Simulation summary

rev-vdW-DF2 run on BF* → B* + F* on Mo(111) finished: stretched B-F bond length in the TS geometry (bond breaking) = 1.96 Å, imaginary frequency of the transition state (magnitude, rigid slab) = 304 cm^-1, Bader charge on the adsorbate in the transition state (net) = -1.10 e, ZPVE correction to the forward barrier height = -0.03 eV